Simulation summary

Formula, Space group, System, Functional, Theoretical band gap [eV]
B2 Fe1, "Pmmn, No. 59", lattice fixed to that of RuB₂, MS-B86bl, 0.0
Cl6 Cs2 Sn1 Zn1, "Fm3̄m, No. 225", -, PBEsol+U, 1.9